{"compound": "N interstitial at the coincidence-site-lattice interface between RuAl(110) and Si-terminated 3C-SiC(111)", "system": "areal solute density 1/1.64 nm⁻², commensurate 13:20 surface cells, θ = 16.1°, ε(SiC) = 0.8%, -1.3%", "method": "r2SCAN", "remark": "not checked against measurements; an idealized interface, with no sites tried inside the SiC; includes a transfer of charge that parted faces wouldn't have", "surface segregation energy of an interstitial solute from bulk RuAl onto the SiC fracture surface (< 0 when bound) [eV]": -1.73}